BaSrRu2O6 (Imm2) was studied in SCAN, where its N(E) within ~0.4 eV of E_F equals 0.805 states/eV per atom and its largest on-site spin moment equals 0.000 μB.

Within BEEF-vdW, Ti11PbAu4 (I41/amd) (two widely spaced dopants) is found to have a N(E) within ~0.4 eV of E_F of 1.163 states/eV per atom.

Sc5SeS5 (C2/m) was studied in DFT (PBEsol), where its N(E) within ~0.4 eV of E_F equals 0.373 states/eV per atom, its VRH shear modulus G equals 56.43 GPa, its VRH Young's modulus equals 139.3 GPa, its Hill-averaged Poisson ratio equals 0.234, its longitudinal sound speed in the polycrystalline material equals 6.619 km s⁻¹ and its transverse sound velocity v_t of the polycrystalline aggregate equals 3.900 km s⁻¹.

Within DFT (PBEsol), AgIn4SbSe8 (R3m) is found to have a N(E) within ~0.4 eV of E_F of 0.156 states/eV per atom.